First-principles data

According to MACE-MPA-0 (machine-learned potential), a freestanding sheet of monoclinic CrNbS₂Se₂ (#10) (thickness 1 layer) (remark: doubtful: it includes the strain energy of another functional's geometry) has a formation energy of -0.69 eV per atom.